{"compound": "W2O3I2Br2", "space_group": "No. 1", "method": "rev-vdW-DF2", "energy of mixing from W2O3I4 and W2O3Br4 in the C2/m structure [meV/atom]": -1.463}